DFT results

We ran B3LYP-D4/C-PCM with no outer waters on aqueous [Zn(H2O)6]²⁺ (octahedral, singlet) and found that its r(O–H) for the most positive H is 0.971 Å, its vibrational zero-point energy is 382.4 kJ/mol, its harmonic wavenumber of the Zn–ligand breathing mode (symmetric stretch) is 347 cm⁻¹ and its number of atoms directly bonded to the zinc atom is 6.
When a rearranged form of amorphous SiO2 with F, after adsorbing 5.5 HF per nm² (1.45 nm² cell) is calculated with r²SCAN+rVV10 (remark: a rebuilt layer, which a real surface needn't reach; from a provisional projection; one patch of a glass that a learned potential made), the ⟨ICOHP⟩ of F–Si bonds, added F bound to 1 Si is -9.09 eV and the mean F-Si bond order (ICOBI) for added F bonded to 1 Si is 0.68.